[r2SCAN] Ca2Cu4Ga2La [C2/m]: volume = 20.1 Å3/atom
[r2SCAN] AlGe3Mo2 [P1]: volume = 14.9 Å3/atom